1. the aqueous cleavage of the Si-O bond of Si(CH=CH2)(CH3)2-OSiH3 (a cluster model of a silylated oxide or low-k film) by F⁻, 3 further explicit waters, etchant at 1 mol/L, associative path: B3LYP-D4/C-PCM (remark: this method missed its lab check) Gibbs energy rise at 25 °C (between the two points that set ωB97M-V's barrier) 96.4 kJ/mol